[Boltzmann equation in r2SCAN, with Cu's mass set to 10] delafossite CuScO2 (space group R-3m), temperature: 300, mass of: Cu, mass: 10.0: r2SCAN Boltzmann-transport lattice thermal conductivity κ_lat at 300 K, averaged over x, y and z, with the mass of one element artificially changed = 28.66 W/(m K), r2SCAN Boltzmann-transport lattice thermal conductivity κ_l along the best-conducting direction at 300 K after mass substitution on one element = 33.86 W/(m K), lowest directional κ_L at 300 K (r2SCAN, phonon BTE, mass of one element altered) = 26.07 W/(m K), r2SCAN-BTE phonon thermal conductivity anisotropy factor (highest/lowest direction) at 300 K after changing the atomic mass of one element = 1.30, isotopically pure average lattice thermal conductivity at 300 K (r2SCAN, BTE, one element's mass changed) = 28.73 W/(m K), mean relative phonon linewidth at 300 K (BTE, r2SCAN, one element's mass changed) = 1.35 %
[DFT (r2SCAN)] Pb2Ru2O7 (space group Ima2): compression modulus = 127 GPa
[Meep, on r2SCAN with the gap of HSE06] ordered SiSe1.2S0.8 (space group I-4), gap: HSE06, wavelength: 193, period: 100, width: 30, height: 150: wire grid polarizer contrast ratio at 193 nm = 39.4 dB, optical transmission through the wire-grid polarizer (WGP) at 193 nm = 26 %
[r2SCAN+U] MgCoAlO4 (space group Imma): shear modulus μ = 98 GPa, modulus of elasticity in tension = 254 GPa
[Boltzmann equation in r2SCAN+U] BaW2O6 (space group C2/m) (remark: without scattering by spins): ratio of maximum to minimum directional lattice thermal conductivity at 300 K from the Boltzmann transport equation with r2SCAN+U = 2.01, smallest principal value of the lattice thermal conductivity tensor at 300 K from the Boltzmann transport equation with r²SCAN+U = 2.17 W/(m K), average lattice thermal conductivity at 300 K from the Boltzmann transport equation with r2SCAN+U = 3.54 W/(m K)
[r2SCAN+rVV10] Cu4WO5 (space group I-4): formation enthalpy = -1.13 eV per atom
[r2SCAN, from the elastic constants] ordered Ge0.25Si0.75 (space group I-42d): longitudinal elastic wave velocity of the polycrystalline aggregate = 7.55 km s⁻¹, transverse elastic wave velocity v_t of the polycrystalline material = 4.59 km s⁻¹, Debye characteristic temperature from elastic data = 547 K
[DFT (r2SCAN)] Mg6SeS5 (space group C2/m): compression modulus = 77 GPa
[DFT (r2SCAN)] Sc2GeS5(010) slab (space group P-1): E_surf = 0.41 J m⁻²
[DFT (PBEsol)] Mg4Pd5Sn4 (space group P-43m): magnetic moment per atom = 0.00 Bohr magnetons per atom
[DFT (r2SCAN)] PbLaBi3Nb2O11Te (space group P21): low-frequency dielectric constant = 99.3
[DFT (r2SCAN)] In4Se3 (space group Pnma): magnetic moment per atom = 0.00 Bohr magnetons per atom